Calculated properties

Compound; Symmetry; Theory; Result
CMo4P2; P-62m; SevenNet-l3i5 (machine-learned potential); "stiffness matrix element C11 233.3 GPa; stiffness matrix element C12 251.6 GPa; stiffness matrix element C13 217.3 GPa; stiffness matrix element C33 264.7 GPa; stiffness matrix element C44 92.55 GPa"
GaInPSb; Pmm2; DFT-PBEsol; K0 58 GPa
beryllium selenate (BeSeO4); I-4; DFT-r2SCAN; "stiffness matrix element C33 78.34 GPa; stiffness matrix element C44 33.06 GPa; νH 0.164; longitudinal wave velocity of the polycrystalline aggregate 4.703 km/s; polycrystalline transverse sound velocity 2.982 km/s; ΘD (elastic) 416.8 K"
Sn2SSe; R-3m; DFT-PBE; "density ρ 5.480 g cm⁻³; ⟨dNN⟩ 2.958 Å; unit cell dimension a 4.213 Å; lattice constant c 20.61 Å; ⟨dNN⟩ (Sn site, 6-fold coordination) 2.978 Å"